Task: estimate the harmonic transition-state theory on rev-vdW-DF2 result for Ta(HCl)(NH<sub>2</sub>)Cl* → Ta(NH<sub>2</sub>)Cl* + HCl* on TaN(10-11) (ε phase, N-term.) (remark: this method missed its lab check on barriers; a reactant or product has no intact minimum; further bonds break past the saddle).
Answer: log10 of the forward rate constant in s⁻¹ (200 °C) 7.0, log10 of the forward rate constant in s⁻¹ (300 °C) 8.0 and log10 of the forward rate constant in s⁻¹ (400 °C) 8.7

Q: What does harmonic transition-state theory on RPBE//rev-vdW-DF2 give for the reaction Rh(CH3NC(CH3)NCH2)* → Rh* + CH3NC(CH3)NCH2* on Rh(111)?
A: The log10 of the forward rate constant in s⁻¹ (200 °C) is 10.6, the log10 of the forward rate constant in s⁻¹ (300 °C) is 11.1, the log10 of the forward rate constant in s⁻¹ (400 °C) is 11.4 and the log10 of the backward rate constant in s⁻¹ (300 °C, per site at unit coverages) is 8.3.

Q: What does harmonic transition-state theory on optB88-vdW//rev-vdW-DF2 give for CHCHCHCC(ads) → CCHCHCC(ads) + H(ads) on the Mo(111) surface (remark: the same calculation in rev-vdW-DF2 missed its lab check on barriers)?
A: The log10 of the forward rate constant in s⁻¹ (200 °C) is 6.8, the log10 of the forward rate constant in s⁻¹ (300 °C) is 8.0, the log10 of the forward rate constant in s⁻¹ (400 °C) is 8.8 and the log10 of the backward rate constant in s⁻¹ (300 °C, per site at unit coverages) is 7.0.

Task: estimate the harmonic transition-state theory on r²SCAN+rVV10//rev-vdW-DF2 result for the breakup of surface-bound SiCl2CH3 into surface-bound SiClCH3 and Cl fragments on (021)-oriented, Si-terminated C49 TiSi2 (crystal axes chosen so that a < c < b) (remark: the same calculation in rev-vdW-DF2 missed its lab check on barriers; the saddle is mainly another motion than the bond's breaking).
Answer: log10 of the forward rate constant in s⁻¹ (200 °C) 5.2, log10 of the forward rate constant in s⁻¹ (300 °C) 6.5, log10 of the forward rate constant in s⁻¹ (400 °C) 7.3 and log10 of the backward rate constant in s⁻¹ (300 °C, per site at unit coverages) 1.7

Task: estimate the harmonic transition-state theory on rev-vdW-DF2 result for cleavage of hydrogen from surface-bound AlH(CH<sub>3</sub>), with Al(CH<sub>3</sub>) and H both staying adsorbed, on θ-CuAl<sub>2</sub>(001) terminated by aluminum (remark: this method missed its lab check on barriers; the surface itself rearranges).
Answer: log10 of the forward rate constant in s⁻¹ (200 °C) 8.5, log10 of the forward rate constant in s⁻¹ (300 °C) 9.4, log10 of the forward rate constant in s⁻¹ (400 °C) 10.1 and log10 of the backward rate constant in s⁻¹ (300 °C, per site at unit coverages) 11.3

Task: estimate the harmonic transition-state theory on RPBE//rev-vdW-DF2 result for CH<sub>3</sub>CH<sub>2</sub>CH<sub>2</sub>C(ads) → CH<sub>3</sub>CH<sub>2</sub>CHC(ads) + H(ads) on the Ru(10-15) surface.
Answer: log10 of the forward rate constant in s⁻¹ (200 °C) 8.9, log10 of the forward rate constant in s⁻¹ (300 °C) 9.6, log10 of the forward rate constant in s⁻¹ (400 °C) 10.1 and log10 of the backward rate constant in s⁻¹ (300 °C, per site at unit coverages) 5.2

Task: estimate the harmonic transition-state theory on optB88-vdW//rev-vdW-DF2 result for the reaction CH4* → CH3* + H* on Ir(111) precovered with 7.8 CH per nm² (1.03 nm² cell) (remark: the same calculation in rev-vdW-DF2 missed its lab check on clean surfaces' barriers).
Answer: log10 of the forward rate constant in s⁻¹ (200 °C) -1.8, log10 of the forward rate constant in s⁻¹ (300 °C) 0.2, log10 of the forward rate constant in s⁻¹ (400 °C) 1.7, log10 of the backward rate constant in s⁻¹ (300 °C, per site at unit coverages) 6.1 and log10 of the reaction probability per collision from the gas (300 °C, if the layer doesn't block it) -10.6

Task: estimate the harmonic transition-state theory on rev-vdW-DF2 result for TiBr<sub>4</sub>_ads → TiBr<sub>3</sub>_ads + Br_ads on aluminum-terminated Al<sub>3</sub>Ti(110) (remark: this method missed its lab check on barriers; the program warned about an electronic state; no saddle was found on the path).
Answer: log10 of the forward rate constant in s⁻¹ (200 °C) 10.8, log10 of the forward rate constant in s⁻¹ (300 °C) 11.4, log10 of the forward rate constant in s⁻¹ (400 °C) 11.9 and log10 of the backward rate constant in s⁻¹ (300 °C, per site at unit coverages) 12.2

Q: What does harmonic transition-state theory on r²SCAN+rVV10//rev-vdW-DF2 give for SiCl<sub>4</sub>_ads → SiCl<sub>3</sub>_ads + Cl_ads on silicon-terminated Mo<sub>3</sub>Si(110) (remark: the same calculation in rev-vdW-DF2 missed its lab check on barriers; DFT didn't follow the whole path)?
A: The log10 of the forward rate constant in s⁻¹ (200 °C) is 8.4, the log10 of the forward rate constant in s⁻¹ (300 °C) is 9.1, the log10 of the forward rate constant in s⁻¹ (400 °C) is 9.5, the log10 of the backward rate constant in s⁻¹ (300 °C, per site at unit coverages) is 0.1 and the log10 of the reaction probability per collision from the gas (300 °C) is -2.9.

Q: What does harmonic transition-state theory on optB88-vdW//rev-vdW-DF2 give for the reaction cyclo[C(CH2CH3)CH2CH2CHCH]* → EtCpH* + H* on Ni/Si-terminated NiSi(010) (axes b < a < c) (EtCpH: 1-ethylcyclopentadiene) (remark: the same calculation in rev-vdW-DF2 missed its lab check on barriers)?
A: The log10 of the forward rate constant in s⁻¹ (200 °C) is 8.1, the log10 of the forward rate constant in s⁻¹ (300 °C) is 8.9, the log10 of the forward rate constant in s⁻¹ (400 °C) is 9.5 and the log10 of the backward rate constant in s⁻¹ (300 °C, per site at unit coverages) is 3.6.

Q: What does harmonic transition-state theory on optB88-vdW//rev-vdW-DF2 give for the elementary step SiF<sub>3</sub>CH<sub>3</sub>* + * → CH<sub>3</sub>* + SiF<sub>3</sub>* on Si-terminated TaSi<sub>2</sub>(10-12) (remark: the same calculation in rev-vdW-DF2 missed its lab check on barriers)?
A: The log10 of the forward rate constant in s⁻¹ (200 °C) is -7.4, the log10 of the forward rate constant in s⁻¹ (300 °C) is -4.2, the log10 of the forward rate constant in s⁻¹ (400 °C) is -1.9, the log10 of the backward rate constant in s⁻¹ (300 °C, per site at unit coverages) is -4.6 and the log10 of the reaction probability per collision from the gas (300 °C) is -16.4.

Task: estimate the harmonic transition-state theory on rev-vdW-DF2 result for SiCl2CH3(a) → SiClCH3(a) + Cl(a) on the Si-terminated (111) face of CoSi2 (remark: this method missed its lab check on barriers).
Answer: log10 of the forward rate constant in s⁻¹ (200 °C) 10.1, log10 of the forward rate constant in s⁻¹ (300 °C) 10.5, log10 of the forward rate constant in s⁻¹ (400 °C) 10.8 and log10 of the backward rate constant in s⁻¹ (300 °C, per site at unit coverages) 10.7